DFT results

InGa₅PBi₅ (space group P3m1, #156) by r²SCAN → density of states within about 0.4 eV of the Fermi energy 0.110 states/eV per atom
Ni₃ScB₂ (space group P6/mmm, #191) by MS-B86bl → density of states within about 0.4 eV of the Fermi energy 0.536 states/eV per atom
Au₃MnS₄ (space group I4̄2m, #121) by GGA-PBEsol → density of states within about 0.4 eV of the Fermi energy 0.517 states/eV per atom, spin polarisation in the vicinity of the Fermi level 40.11 %, maximum zone-centre phonon frequency ω_max of the modelled cell 383.0 cm-1, maximum spin magnetic moment on a single atom 2.135 μ_B
MoNb₄Si (space group Cmmm, #65) by r²SCAN → density of states within about 0.4 eV of the Fermi energy 0.705 states/eV per atom, maximum zone-centre phonon frequency ω_max of the modelled cell 318.1 cm-1, ΔE_mix vs. Cmmm Nb₅Si and Cmmm Mo₅Si -9.982 meV/atom
IrRhPt10 (space group I4/mmm), at 1.5 GPa by r2SCAN+SOC → density of states within about 0.4 eV of the Fermi energy 1.342 states/eV per atom
Ir₆Hf₃In₂Mg (space group Immm, #71) by GGA-PBEsol → density of states within about 0.4 eV of the Fermi energy 0.251 states/eV per atom, arithmetic mean of the Voigt and Reuss shear moduli 99.37 GPa, VRH-averaged elastic modulus E 258.3 GPa, maximum zone-centre phonon frequency ω_max of the modelled cell 320.1 cm-1, ΔE_mix vs. Fm3̄m MgHfIr₂ and Fm3̄m InHfIr₂ 10.63 meV/atom, Poisson's ratio from the Hill-averaged bulk and shear moduli 0.300
Ta4Zr (space group P-1) by GGA-PBEsol → density of states within about 0.4 eV of the Fermi energy 1.363 states/eV per atom, maximum zone-centre phonon frequency ω_max of the modelled cell 169.6 cm-1
TaVSn (space group Imma) by OFR2 → density of states within about 0.4 eV of the Fermi energy 0.781 states/eV per atom
ZnAu (space group Pmma, #51) by DFT-LDA → density of states within about 0.4 eV of the Fermi energy 0.233 states/eV per atom
Pb₂MgAs₂ (space group C2/m, #12) by GGA-PBEsol → density of states within about 0.4 eV of the Fermi energy 0.251 states/eV per atom, maximum zone-centre phonon frequency ω_max of the modelled cell 192.8 cm-1
A15 AlMo₃ (space group Pm3̄n, #223) by r²SCAN → density of states within about 0.4 eV of the Fermi energy 0.418 states/eV per atom, arithmetic mean of the Voigt and Reuss shear moduli 129.1 GPa, VRH-averaged elastic modulus E 327.9 GPa, elastic tensor component C11 453.5 GPa, elastic tensor component C12 130.4 GPa, elastic tensor component C44 111.0 GPa
Ta₄TiZr₃Si₄ (space group I4mm, #107) by optB88-vdW → density of states within about 0.4 eV of the Fermi energy 0.477 states/eV per atom
Ga₆Ru₂CaLi₃ (space group R3m, #160) by HSE → density of states within about 0.4 eV of the Fermi energy 0.322 states/eV per atom, ΔE_mix vs. R3̄m Ca₂RuGa₃ and R3̄m Li₂RuGa₃ 5.485 meV/atom
BiPd₄Mn₄Sb₃ (space group P4̄3m, #215) by r²SCAN (remark: doubtful) → density of states within about 0.4 eV of the Fermi energy 0.308 states/eV per atom
ZnPtHf (space group P6̄2m, #189) by rSCAN → density of states within about 0.4 eV of the Fermi energy 0.554 states/eV per atom
Mo₃TiSe₂Te₆ (space group P3m1, #156), uniaxial [11̄00] strain of +2%, laterally clamped by rVV10 → density of states within about 0.4 eV of the Fermi energy 0.322 states/eV per atom, strain energy E_s 3.376 meV/atom, uniaxial stress σ (positive in tension) 2.102 GPa
Ge₃As₄ (space group I4̄3d, #220), keeping the Zr₃As₄ lattice by SG4 → density of states within about 0.4 eV of the Fermi energy 0.491 states/eV per atom
cubic LaFeO3 (space group Pm-3m) by r2SCAN+SOC → density of states within about 0.4 eV of the Fermi energy 0.301 states/eV per atom, maximum spin magnetic moment on a single atom 3.669 μ_B, maximum absolute site-resolved orbital moment m_orb 0.037 μ_B [expt.: LaFeO3 (Pnma): ordered moment 4.6 μB (for Fe)]
Zr₄YO₉ (space group P1, #1) by GGA-PBEsol → density of states within about 0.4 eV of the Fermi energy 0.295 states/eV per atom
Pt₅Mo (space group P2/m, #10) by r²SCAN → density of states within about 0.4 eV of the Fermi energy 1.014 states/eV per atom, maximum zone-centre phonon frequency ω_max of the modelled cell 190.8 cm-1
Ti₃Ta₅C₄ (space group Cm, #8) by r2SCAN+SOC → density of states within about 0.4 eV of the Fermi energy 0.579 states/eV per atom
OsHI₆ (space group C2/m, #12), pressure: 2 GPa by DFT-LDA → density of states within about 0.4 eV of the Fermi energy 0.897 states/eV per atom
V10InGa (space group C2/m), +2% biaxial strain in the (100) plane by GGA-PBEsol → density of states within about 0.4 eV of the Fermi energy 1.066 states/eV per atom, strain energy E_s 9.788 meV/atom, mean in-plane stress σ_∥ (positive = tensile) 5.146 GPa
ordered PtGe₀.₅Si₀.₅ (space group Pmn2₁, #31) by HSE → density of states within about 0.4 eV of the Fermi energy 0.200 states/eV per atom